First-principles data

Ca₇MgF₁₆(111) surface (#225)
functional: r²SCAN
surface formation energy: 0.47 J/m^2